| formula | symmetry | system | method | remark | result |
|---|---|---|---|---|---|
| Be2Ge2AsP3 | C2, no. 5 | (100)-oriented surface, half a plane of P termination above BeGe, from the bulk band edges | hybrid DFT (HSE06) | - | conduction band minimum below the vacuum level 4.37 eV |
| TlYI4 | C2/m, no. 12 | - | r²SCAN+rVV10 | - | calculated direct band gap with SOC 2.06 eV |
| c-boron nitride | - | pair made of a vacant boron site and a carbon dopant on a nitrogen site | PBE0 | C_N–v_B(-3) may not be converged; C_N–v_B can rearrange into a lower defect | E_bind ((C_N–Va_B)′′′ from C_N′ + Va_B′′, positive means attraction) -0.84 eV |
| β-barium tetraborate | - | - | DFT (r2SCAN) | - | distance between the nearest boron and oxygen atoms 1.41 Å; distance between the nearest barium and oxygen atoms 2.70 Å |
| BaZn2Si2 | I4/mmm, no. 139 | (103)-oriented surface, Zn termination above Si | DFT (r2SCAN) | - | E_surf 0.75 J/m^2 |
| double perovskite Sr2CrSbO6 | C2/m, no. 12 | neutral vacant chromium site, Cr-rich | r²SCAN+U | - | ΔM_tot 4 μB |
| hafnium titanate | P-1, no. 2 | chlorine dopant on an oxygen site, site 2i at 0.22 0.08 0.88 | r²SCAN with HSE06 band edges | - | 300 K emission peak width (FWHM) for capture of a VBM hole by the 0 charge state 0.55 eV |
| K2NdP2S7 | P21/c | (001) surface, ending in KS over P, from the bulk band edges | r²SCAN+rVV10 | 4f levels left out | IP 5.69 eV |
| Ga3AlN4 | Cm, no. 8 | nickel dopant on a gallium site, site 2a at 0 0 0 | r²SCAN with HSE06 band edges | further charges may be stable | number of unpaired electrons in the +2 charge state 1; number of unpaired electrons in the +1 charge state 2; number of unpaired electrons in the 0 charge state 3; number of unpaired electrons in the -1 charge state 2 |
| AgC3N2H6S | P-1, no. 2 | vacant hydrogen site, site 2i at 0.4 0.34 0.5 | r²SCAN+rVV10 with HSE06 band edges | further charges may be stable | number of unpaired electrons in the +1 charge state 0.00; number of unpaired electrons in the 0 charge state 1; number of unpaired electrons in the -1 charge state 0.00 |
| Nb2RuPtSn2 | I-42d, no. 122 | (101)-oriented surface, half a plane of NbSn termination above Pt, NbSn and Ru | DFT (r2SCAN) | - | E_surf 2.24 J/m^2 |
| BiPO4 | P21/m | Zr on Bi's site | hybrid DFT (HSE06) | - | (+/0) thermodynamic transition level above the valence band edge 3.58 eV; (+/0) thermodynamic transition level below the conduction band edge 1.71 eV; (0/−) thermodynamic transition level above the valence band edge 4.55 eV; (0/−) thermodynamic transition level below the conduction band edge 0.73 eV |
| MgTi0.125Ge0.875O3 | R-3, no. 148 | randomly mixed alloy | DFT (r2SCAN) | - | cell volume per atom 9.8 Å^3/atom |
| Zr8ON2 | C2/m, no. 12 | (110)-oriented surface, O termination above Zr | DFT (r2SCAN) | - | vacuum work function 3.43 eV |
| Sn7GeO16 | Immm, no. 71 | (100)-oriented surface, 4 O termination above Sn7GeO8 | DFT (r2SCAN) | - | energy of occupied surface states above the valence band maximum 0.57 eV; mean of the two principal surface stresses (tension positive) 0.8 N/m |
| Mg2CdS3 | Fdd2, no. 43 | aluminum dopant on a magnesium site, site 8a at 0 0 0 | hybrid DFT (HSE06) | - | (+/0) thermodynamic transition level above the valence band edge 3.50 eV; (+/0) thermodynamic transition level below the conduction band edge 0.07 eV |